First-principles data

With HSE06 on r²SCAN geometries, we obtain for a Ga atom (bonded to 5 O at 1.88 to 2.01 Å) in amorphous Ga-Zn oxide (Ga:Zn = 2:1) (defect-free, quenched sample 4) (remark: such values missed their lab check; a learned potential made the glass) a ⁷¹Ga quadrupolar coupling constant C_Q of 15.6 MHz.

With HSE06 on r²SCAN+rVV10 geometries, we obtain for Al₀.₆₇Sc₀.₃₃N with dual cation substitution by Zn (8.33%) and Hf (8.33%) in the layered-hexagonal (h-BN-type) phase, layers held planar (fully relaxed Al₂₄Sc₁₆Hf₄Zn₄N₄₈ supercell, one special quasi-random structure) (remark: this method missed its lab check) a theoretical E_gap (counting any defect levels) of 2.20 eV.

With harmonic transition-state theory on r²SCAN+rVV10//rev-vdW-DF2, we obtain for the reaction Zr(C2H4)CpCl2* → ZrCpCl2* + C2H4* on Al-terminated D023-ZrAl3(110) (remark: the same calculation in rev-vdW-DF2 missed its lab check on barriers) a log10(k1/s⁻¹), forward step, T = 200 °C of 11.5, a log10(k1/s⁻¹), forward step, T = 300 °C of 11.7, a log10(k1/s⁻¹), forward step, T = 400 °C of 11.8 and a log10(k_rev/s⁻¹) at 300 °C, per site at unit coverages of 8.3.

With HSE06, we obtain for an O vacancy with added H near the interface of orthorhombic Hf0.5Zr0.5O2(100) on amorphous SiO2 (3.0 Å into the orthorhombic Hf0.5Zr0.5O2 from interface 1) (remark: one site in one model; a nearby site is lower; a lower state of another sort isn't counted; the passivant doesn't stay bonded at the defect; its depth differs with its charge; not checked against measurements) a passivation reaction energy with H₂ molecules as atom reservoir (exothermic if negative), Fermi level at midgap of orthorhombic Hf₀.₅Zr₀.₅O₂ of -0.37 eV.

Calculations on a Ga atom (bonded to 4 O; 3.84 Å from the defect) at an O vacancy holding one H (charge -1; as H on metal; the missing O was bonded to 3 Ga; nearest metals Ga at 1.7 Å, Ga at 1.9 Å, Ga at 2.1 Å, Ga at 3.1 Å and Ga at 3.3 Å) in Ga₂O₃ with an amorphous structure with r²SCAN (remark: not checked against measurements; a learned potential made the glass; metals trap two of the electrons; includes a lasting rearrangement of the glass; without the cell's charged background, about 0.2 eV higher per unit of positive charge; with the core hole its sign may differ) yield an initial-state Ga 1s binding energy relative to the average for gallium in the defect-free film of 0.29 eV and a ΔEB(Ga 1s, initial state) with respect to the same site in the defect-free cell of 0.03 eV.

Calculations on a potassium dopant on an indium site (K_In) in ZnInGaO₄ (space group #160) (ordered host, 1×10²⁰ defects per cm³ in charge state -2, excluding free-carrier scattering) with r²SCAN + T-matrix and Boltzmann transport (remark: this method missed its lab check on dopants that give free carriers; the real, disordered material conducts heat much less well) yield an average defect scattering rate of 0.5 THz phonons from mass contrast alone of 0.0068 ns⁻¹, an average defect scattering rate of 1 THz phonons from mass contrast alone of 0.10 ns⁻¹, an average defect scattering rate of 1.5 THz phonons from mass contrast alone of 0.51 ns⁻¹, an average defect scattering rate of 2 THz phonons from mass contrast alone of 1.1 ns⁻¹, an average defect scattering rate of 3 THz phonons from mass contrast alone of 12 ns⁻¹ and an average defect scattering rate of 4 THz phonons from mass contrast alone of 19 ns⁻¹.

With r²SCAN on r²SCAN+rVV10 geometries, we obtain for a C atom (bonded to 3 H and C; one of 6 alike) of intact adsorbed Al(NEt2)3 on OH-terminated α-cristobalite SiO₂(101) bearing 4.9 single Si–OH groups per square nanometer (at a coverage of 0.61/nm²) (remark: at best metastable, as a reacted form is lower) a Bader charge on C in the ground state of -0.03 e, a final-state Bader charge of C, including the core-hole charge of -1.11 e, an increase in the adsorbate's Bader electron population with the core hole (an overestimate of the charge transfer) of 0.08 and a spread of initial-state C 1s binding-energy shifts over like sites (maximum minus minimum) of 0.35 eV.

With r²SCAN, we obtain for interstitial O near the interface of amorphous Al2O3 on β-Ga2O3(-201) (0.7 Å into the β-Ga2O3 from interface 1, bonded to 1 Al + 1 Ga + 1 O at charge +1, bonded to 3 Al at charge -2) (remark: one site in one model; a metastable level in HSE06; the defect moves or rebonds away from this site; its depth differs with its charge; the same calculation in HSE06 missed its lab check) an ε(0/-1) above the β-Ga₂O₃ valence band maximum of 2.16 eV and an ε(-1/-2) above the β-Ga₂O₃ valence band maximum of 2.12 eV.

Calculations on one B atom on suspended monolayer hexagonal BN with a tetravacancy of one N and its three bonded neighbours with HSE06-D3(BJ) on r²SCAN+rVV10 geometries (remark: barely checked against measurements) yield an energy released on binding the free atom at its most stable site of 11.39 eV and a relative stability vs an adatom on the pristine sheet at the deepest site (negative = more stable) of -10.80 eV.

With rev-vdW-DF2, we obtain for the band of the N-H stretch of weakly hydrogen-bonded NH bonded to two Hf and Si (one mode per cell) at the reacting site after the step N-H* + SiMe3(NMe2) → N-SiMe3* + HNMe2 on aminated monoclinic HfO₂(001) bearing 3.8 μ-NH₂ and 3.8 μ-OH per nm² (1.1 nm² surface cell) (remark: the product may have lower forms) an average interatomic distance in the bonds that stretch of 1.033 angstrom.

Calculations on a hafnium dopant on a cadmium site (Hf_Cd) in Mg₃CdTe₄ (space group #215) (chemically ordered alloy) with r²SCAN+rVV10 yield a Q_Bader(Hf), q = +2 of 1.87 e, a Q_Bader(Hf), q = +1 of 1.60 e and a Q_Bader(Hf), q = 0 of 1.28 e.

Calculations on the aqueous cleavage of the Zr-O bond of Zr(OH)3-OZr(OH)3 (a cluster model of ZrO2) by H3PO4 (1 further explicit water, etchant at 1 mol/L, a path on which the metal first binds the new group) with ωB97M-V/SMD//B3LYP-D4 (remark: this method missed its lab check; the metal has fewer neighbors than in many solids, so may react far more easily than its film; the metal may hold too few waters; ωB97M-V's barriers on metals are below measured ones; forms with a further bridge, which can be much lower, were left out) yield a Gibbs free energy of activation ΔG‡ at 25 °C for the greatest climb from the reactants or any previously reached minimum (whether or not on the path) of 58.6 kJ mol⁻¹ and a log10 of the Eyring rate constant per bond (s⁻¹) at 25 °C and 1 M etchant of 2.5.

Calculations on a bismuth dopant on a gallium site (Bi_Ga) in GaAl₃P₄ (space group #215) (ordered compound, μi set to the pure elements) with r²SCAN with HSE06 band edges (remark: not checked against measurements) yield a defect formation energy at mid-gap of 2.77 eV and a q minimizing the formation energy E_f(q) at EF = Eg/2 above the VBM of 1 e.

Calculations on C on O's site next to Mg on Hf's site in HfZrO4 (space group Pc) (polar orthorhombic phase, Hf and Zr in alternate (001) planes, charge -1, spin 1/2, on the O site with 2 Hf and 1 Zr at a mean 2.11 Å, about C1 symmetry, nucleus: Zr with 6 O at 2.06 to 2.44 Å and 1 C at 2.31 Å, 2.31 Å from the atom with the most spin) with PBEsol on HSE06 geometries yield an e²qQ/h (⁹¹Zr) of 34.4 MHz and a spin density integrated over the atom's Voronoi cell of 0.053 electrons.

With G0W0@ωB97X-D3(BJ)//ωB97X-D3(BJ), we obtain for gaseous Ga(NH2)(NHtBu)2 (name: amidobis(tert-butylamido)gallium) (remark: not checked against measurements) an electron binding energy of occupied level 14, numbered downward from the highest with degenerate levels taken together of 15.1 eV, an electron binding energy of occupied level 15, numbered downward from the highest with degenerate levels taken together of 15.6 eV, an electron binding energy of occupied level 16, numbered downward from the highest with degenerate levels taken together of 16.0 eV, an electron binding energy of occupied level 17, numbered downward from the highest with degenerate levels taken together of 16.2 eV, an electron binding energy of occupied level 18, numbered downward from the highest with degenerate levels taken together of 18.2 eV and an electron binding energy of occupied level 19, numbered downward from the highest with degenerate levels taken together of 22.2 eV.

With r²SCAN+rVV10, we obtain for the reaction Te-O + HF → Te-F + H-O of one molecule with one Te-O bond in amorphous-phase TeO₂ (mean value for 3 representative bonds) (remark: this method missed its lab check on reaction energies; a learned potential made the glass; many such bonds gave no path; at some sites the attacked bond doesn't fully break) an overall reaction energy from the free gas molecule and guest-free glass to the product (negative if downhill) of 0.01 eV.